Q: What does hybrid DFT (HSE06) give for Na₂CuCO₇S [P2₁/m, No. 11]?
A: The calculated energy band gap is 3.68 eV.

Q: What does DFT (r2SCAN) give for Ca5Pd4 [C2/m]?
A: The hyperbolic bandwidth is 0.00 eV and the mean imaginary dielectric constant ε₂ due to interband transitions at wavelengths of 800 to 2500 nm is 32.